Calculated properties

## W8Mn in I4/mmm
r2SCAN results
site moments (Mn): 2.94 μB

## MgNi5 in Cmmm
r2SCAN results
site moments (Mg): -0.04 μB

## C₈H₁₂CuN₆O₄ in P-1, no. 2
r²SCAN+rVV10 results
site moments (Cu): 0.61 μB

## BaIn2PaBr8 in P2/m
r²SCAN+rVV10 results
site moments (Pa): 0.97 μB

## Rb₃NiO₂ in P4₂/mnm, no. 136
r²SCAN+rVV10 results
site moments (Ni): 0.82 μB
site moments (O): 0.10 μB

## ScZr2Ge2 in P4/mbm
r2SCAN results
site moments (Sc): 0.19 μB
site moments (Zr): 0.15 μB

## CeCm₃(PO₄)₄ in Cm, no. 8
r²SCAN+U results
site moments (Ce): -0.95 μB

## Rb₂U₂SnSe₆ in C2/m, no. 12
r²SCAN+rVV10 results
site moments (U): 2.06 μB

## Fe₃CoRh₂ in Cmmm, no. 65
r2SCAN results
site moments (Co): 2.02 μB

## Sr₃Ce₂PaN₆ in C2/m, no. 12
r2SCAN results
site moments (Ce): 0.47 μB

## Tl₃Cu₂PdBr₈ in P-3m1, no. 164
r²SCAN+U+rVV10 results
site moments (Pd): 0.32 μB

## K₂CuNiF₆ in P4/mmm, no. 123
r²SCAN+U results
site moments (Cu): -0.75 μB
site moments (Ni): 1.75 μB

## NiFe₃V₂(PO₄)₆ in P1, no. 1
r²SCAN+U results
site moments (Ni): 1.69 μB

## Na₉GdGe₄S₁₂ in C2, no. 5
r2SCAN results
site moments (Gd): 6.97 μB

## TlCeMo2O8 in P-3m1
r²SCAN+U results
site moments (Ce): 0.95 μB

## CuSiF₆·4H₂O in P2₁/c, no. 14
r²SCAN+U+rVV10 results
site moments (Cu): 0.78 μB

## Y₅Sc in Cm, no. 8
r2SCAN results
site moments (Sc): 0.57 μB

## NaFeF₆ in P4₂nm, no. 102
r²SCAN+U results
site moments (Fe): 2.51 μB

## CsIn₂PuBr₆ in P1, no. 1
r²SCAN+U results
site moments (Pu): 4.81 μB

## Li₂IrCl₆ (lithium hexachloroiridate(IV)) in R-3, no. 148
r²SCAN+rVV10 results
site moments (Ir): 0.52 μB
site moments (Cl): 0.05 μB

## Cs₂PaU₃O₁₂ in R-3m, no. 166
r2SCAN results
site moments (U): 0.30 μB

## K₃CeBi₂S₆ in C2/m, no. 12
r²SCAN+rVV10 results
site moments (Ce): 1.00 μB

## Y₂CuAs in Amm2, no. 38
r2SCAN results
site moments (Cu): 0.04 μB

## Fe₅Pd₆Pt in Immm, no. 71
r2SCAN results
site moments (Pt): 0.37 μB

## Cs2CoCrS4 in Fddd
r²SCAN+rVV10 results
site moments (Co): 2.15 μB
site moments (Cr): -1.67 μB
site moments (S): 0.11 μB

## LiMnCr₂F₈ in Cmm2, no. 35
r²SCAN+U results
site moments (Mn): -4.25 μB

## Ag2RhF6 in P42/mnm
r2SCAN results
site moments (Ag): 0.14 μB
site moments (Rh): 0.37 μB

## CoPt₅Cu₄ in P4/mmm, no. 123
r2SCAN results
site moments (Co): 2.26 μB

## RbNiPaTe₄ in P2₁/m, no. 11
r²SCAN+rVV10 results
site moments (Ni): 0.15 μB
site moments (Pa): -0.04 μB

## Ba₃InO in Pm-3m, no. 221
r²SCAN+rVV10 results
site moments (In): 0.29 μB

## NbNi₄B₂ in Cmmm, no. 65
r2SCAN results
site moments (Nb): 0.04 μB

## MnFeGa in P6₃/mmc, no. 194
r2SCAN results
site moments (Mn): 3.49 μB
site moments (Fe): 2.65 μB
site moments (Ga): -0.11 μB